polar orthorhombic (Pca21) HfO2 with Si on 6.25% of the cation sites, (001) film at -2% biaxial strain, one quasi-random Hf30Si2O64 cell, single domain, axis 1 the long one and 3 along the polarization as counted from fluorite
functional: r2SCAN+rVV10
remark: not checked against measurements
piezoelectric constant e33: -0.97 C/m²
piezoelectric constant e31: -2.39 C/m²
piezoelectric constant e32: -2.33 C/m²
piezoelectric constant e15: -0.39 C/m²
piezoelectric constant e24: 1.01 C/m²